Simulation summary

A Cl atom (bonded to 3 W of the surface) of the adsorbed product of the step BCl3 → BCl2* + Cl* on bare (110)-oriented tungsten surface (adsorption density 0.88 nm⁻²) was studied in r2SCAN+rVV10 (remark: the product may have lower forms), where its shortest adsorbate–surface Cl–W distance equals 2.48 Å, its longest Cl–W bond length to the surface equals 2.57 Å and its z − z(top heavy atom of the adsorbate-free surface) equals 1.9 Å.